{"compound": "P42/nmc-phase Hf0.5Zr0.5O2 whose cation sites are 3.12% Ca and whose O sites are 1.56% vacant, the vacancies compensating the dopant", "system": "clamped to the polar phase's (111) plane at 0% biaxial strain, in its own lowest orientation, one quasi-random Zr16Hf15CaO63 cell", "method": "PBEsol", "remark": "the same calculation in r2SCAN+rVV10 missed its lab check; functionals disagree widely", "mean static permittivity (at fixed strain)": 63.4, "static permittivity normal to the film (at fixed strain, with its fourfold axis at about 55° to the film's normal)": 77.6, "lowest principal static permittivity (at fixed strain)": 20.7, "middle principal static permittivity (at fixed strain)": 64.4, "highest principal static permittivity (at fixed strain)": 105.0}
{"compound": "monoclinic ZrO2, space group P21/c, with In on 6.25% and Ta on 6.25% of cation sites", "system": "stress-free, one quasi-random Zr28In2Ta2O64 cell", "method": "LDA", "mean static permittivity (at fixed strain)": 19.8, "lowest principal static permittivity (at fixed strain)": 16.1, "middle principal static permittivity (at fixed strain)": 20.8, "highest principal static permittivity (at fixed strain)": 22.6}
{"compound": "monoclinic HfO2, space group P21/c, with La on 3.12% and Ta on 3.12% of cation sites", "system": "stress-free, one quasi-random Hf30LaTaO64 cell", "method": "LDA", "mean static permittivity (at fixed strain)": 18.1, "lowest principal static permittivity (at fixed strain)": 14.6, "middle principal static permittivity (at fixed strain)": 18.8, "highest principal static permittivity (at fixed strain)": 20.8}
{"compound": "Ba-substituted perovskite SrTiO3 (4 Ba on Sr sites per 8 formula units)", "system": "one quasi-random cell, (001) film clamped to the lattice of SrMoO3, space group Cc, pseudocubic axes a ≤ b, single domain at 0 K and fixed strain", "method": "PBEsol", "remark": "the same calculation in r2SCAN+rVV10 missed its lab check; functionals disagree over twofold along one direction; for one orientation of the dopants; the cell is polar, so this may be a frozen ferroelectric's response; omits the quantum motion that keeps real SrTiO3 non-polar", "mean static permittivity": 134, "static permittivity normal to the film": 224, "static permittivity along a": 89.6, "static permittivity along b": 89.6, "static permittivity along c": 224}
{"compound": "polar Pca2₁ HfO2 containing Al on 18.8% of cation sites together with compensating O-site vacancies on 4.69% of O sites", "system": "stress-free, one quasi-random Hf26Al6O61 cell", "method": "PBEsol", "remark": "the polar phase is strongly distorted", "mean static permittivity (at fixed strain)": 26.9, "static permittivity along the long axis a (at fixed strain)": 19.9, "static permittivity along b (at fixed strain)": 26.0, "static permittivity along the polar axis c (at fixed strain)": 34.9}
{"compound": "rutile TiO2 supercell (16 formula units) containing 1 oxygen vacancy and 1 Zn substituting for Ti", "system": "lowest arrangement found, stress-free, space group Cm, the ideal rutile cell's axes a ≤ b, single domain at 0 K and fixed strain", "method": "PBEsol", "remark": "the same calculation in r2SCAN+rVV10 missed its lab check; the cell is polar, so this may be a frozen ferroelectric's response; undoped rutile TiO2 comes out much too soft", "mean static permittivity": 215, "static permittivity along a": 206, "static permittivity along b": 206, "static permittivity along c": 232}
{"compound": "polar Pca2₁ ZrO2 containing Be on 3.12% of cation sites together with compensating O-site vacancies on 1.56% of O sites", "system": "(111) film at -2% biaxial strain, one quasi-random Zr31BeO63 cell", "method": "r2SCAN+rVV10", "remark": "not checked against measurements", "mean static permittivity (at fixed strain)": 23.6, "static permittivity normal to the film (at fixed strain)": 25.4, "mean optical permittivity": 4.99, "static permittivity along the long axis a (at fixed strain)": 20.2, "static permittivity along b (at fixed strain)": 24.6, "static permittivity along the polar axis c (at fixed strain)": 26.0}
{"compound": "monoclinic (P21/c) ZrO2 with Ba on 3.12% of the cation sites and compensating vacancies on 1.56% of the O sites", "system": "clamped to the polar phase's (111) plane at +3% biaxial strain, in its own lowest orientation, one quasi-random Zr31BaO63 cell", "method": "LDA", "remark": "not checked against measurements", "mean static permittivity (at fixed strain)": 21.1, "static permittivity normal to the film (at fixed strain, with its long axis at about 55° to the film's normal, its twofold axis at about 55° to the film's normal and the normal within its obtuse angle)": 21.5, "mean optical permittivity": 5.41, "lowest principal static permittivity (at fixed strain)": 17.5, "middle principal static permittivity (at fixed strain)": 22.2, "highest principal static permittivity (at fixed strain)": 23.5}
{"compound": "Hf0.5Zr0.5O2 (monoclinic, P21/c)", "system": "clamped to the polar phase's (011) plane at +2% biaxial strain, in its own lowest orientation, one quasi-random Hf16Zr16O64 cell", "method": "PBEsol", "remark": "not checked against measurements", "mean static permittivity (at fixed strain)": 21.4, "static permittivity normal to the film (at fixed strain, with its long axis at about 45° to the film's normal, its twofold axis in the film's plane and the normal within its obtuse angle)": 22.8, "mean optical permittivity": 5.37, "lowest principal static permittivity (at fixed strain)": 18.7, "middle principal static permittivity (at fixed strain)": 22.2, "highest principal static permittivity (at fixed strain)": 23.3}
{"compound": "P42/nmc-phase HfO2 whose cation sites are 12.5% Gd and whose O sites are 3.12% vacant, the vacancies compensating the dopant", "system": "clamped to the polar phase's (001) plane at -2% biaxial strain, in its own lowest orientation, one quasi-random Hf28Gd4O62 cell", "method": "r²SCAN", "remark": "the same calculation in r2SCAN+rVV10 missed its lab check; the tetragonal cell is distorted, and is tetragonal only on average", "mean static permittivity (at fixed strain)": 30.0, "static permittivity normal to the film (at fixed strain, with its fourfold axis along the film's normal)": 27.9, "lowest principal static permittivity (at fixed strain)": 26.6, "middle principal static permittivity (at fixed strain)": 28.0, "highest principal static permittivity (at fixed strain)": 35.3}
{"compound": "silicon-doped tetragonal HfO2 (P42/nmc) with 3.12% of cation sites taken by Si and 3.12% of O sites empty without charge compensation", "system": "stress-free, one quasi-random Hf31SiO62 cell", "method": "r²SCAN", "remark": "the same calculation in r2SCAN+rVV10 missed its lab check; the tetragonal cell is distorted, and is tetragonal only on average; the cell is held, and may deform if free; functionals disagree widely; the atoms moved further after the cell was relaxed, which leaves some stress", "mean static permittivity (at fixed strain)": 34.0, "lowest principal static permittivity (at fixed strain)": 18.7, "middle principal static permittivity (at fixed strain)": 39.8, "highest principal static permittivity (at fixed strain)": 43.5}
{"compound": "monoclinic (P21/c) Hf0.5Zr0.5O2 with Ce on 6.25% of the cation sites", "system": "clamped to the polar phase's (001) plane at -3% biaxial strain, in its own lowest orientation, one quasi-random Hf15Zr15Ce2O64 cell", "method": "PBEsol", "remark": "not checked against measurements", "mean static permittivity (at fixed strain)": 19.2, "static permittivity normal to the film (at fixed strain, with its long axis along the film's normal and its twofold axis in the film's plane)": 16.5, "mean optical permittivity": 5.32, "lowest principal static permittivity (at fixed strain)": 16.3, "middle principal static permittivity (at fixed strain)": 19.8, "highest principal static permittivity (at fixed strain)": 21.3}